According to r2SCAN meta-GGA, the La2SF4(0001) surface (R-3m) has an E_surf of 0.69 J m⁻².